A C atom (bonded to 3 H and O) of intact adsorbed MeOH on hydroxylated α-Al2O3(0001) surface with 5.1 terminal and 5.1 bridging OH groups per nm² (coverage 0.73 per nm²) was studied in PBEsol ΔSCF on r2SCAN+rVV10 geometries (remark: a bond of the surface opens), where its binding energy Eb of the carbon 1s level with respect to the vacuum level of the surface without adsorbates (calibrated to one measured line) equals 292.84 eV.

Within RPBE ΔSCF on r2SCAN+rVV10 geometries, a C atom (in C8H21N2Si; bonded to H, N and C, and to 2 W of the surface) of reacted SiH2(NEt2)2 (split into C8H21N2Si (on W) and H (on W)) on W(110) (clean surface) (coverage 0.67 per nm²) (remark: its lab check passed, but had no case like this; other products may be lower) is found to have a C 1s binding energy (referenced to the Fermi level, calibrated to one measured line) of 285.50 eV.

A C atom (bonded to 3 H and C) of intact adsorbed Pt(MeCp)Me3 on hydroxylated (-111) surface of monoclinic ZrO2 with 4.5 bridging OH groups per nm² (coverage 0.75 per nm²) was studied in HSE06 ΔSCF on r2SCAN+rVV10 geometries (remark: its lab check passed, but had no case like this), where its binding energy Eb of the carbon 1s level with respect to the vacuum level of the surface without adsorbates (calibrated to one measured line) equals 289.98 eV.

A C atom (in CO; bonded to O, and to O and C of the surface) of reacted CO (turned into C2H3O (with CH3 from the slab, on O)) on α-cristobalite SiO2(101) with 4.9 OCH3 per nm² (coverage 0.61 per nm²) was studied in HSE06 ΔSCF on r2SCAN+rVV10 geometries (remark: its lab check passed, but had no case like this; other products may be lower; less sure, as electrons probably drifted into a level that the hole pulls down), where its binding energy Eb of the carbon 1s level with respect to the vacuum level of the surface without adsorbates (calibrated to one measured line) equals 294.01 eV.

A C atom (bonded to 2 H, C and Ru) of intact adsorbed RuCpEt(CO)2 on pristine TiN (100) facet (coverage 0.86 per nm²) was studied in r2SCAN ΔSCF on r2SCAN+rVV10 geometries (remark: its lab check passed, but had no case like this), where its C 1s binding energy (referenced to the Fermi level, calibrated to one measured line) equals 284.57 eV.

A C atom (in C9H15Pt; bonded to 3 C and Pt) of the adsorbed product of the step Pt(MeCp)Me3 → C9H15Pt* + H* (Pt(MeCp)Me3 dissociates at a C-H bond of the ring's methyl) on (2×2) phase of fcc-site O on Pt(111) at 1/4 ML coverage (coverage 0.94 per nm²) was studied in RPBE ΔSCF on r2SCAN+rVV10 geometries (remark: its lab check passed, but had no case like this; the program warned about the relaxation's electronic state; the product may have lower forms), where its C 1s binding energy (referenced to the Fermi level, calibrated to one measured line) equals 284.44 eV.

A C atom (in a molecule with no bond to the surface; bonded to N and 3 C) of intact adsorbed Ta(NtBu)(NEt2)3 on β-Si3N4(0001) with 6.0 NH2 and 6.0 NH per nm² (coverage 0.67 per nm²) was studied in r2SCAN ΔSCF on r2SCAN+rVV10 geometries (remark: its lab check passed, but had no case like this), where its binding energy Eb of the carbon 1s level with respect to the vacuum level of the surface without adsorbates (calibrated to one measured line) equals 290.08 eV.

A C atom (bonded to H, 2 C and Ir; one of 7 alike) of intact adsorbed (1,5-cyclooctadiene)(ethylcyclopentadienyl)iridium on (2×2) phase of fcc-site O on Ir(111) at 1/4 ML coverage (coverage 0.98 per nm²) was studied in r2SCAN ΔSCF on r2SCAN+rVV10 geometries (remark: its lab check passed, but had no case like this; the hole is probably overscreened in this small cell; a charge-transfer final state, so the main line may lie higher), where its C 1s binding energy (referenced to the Fermi level, calibrated to one measured line) equals 284.58 eV.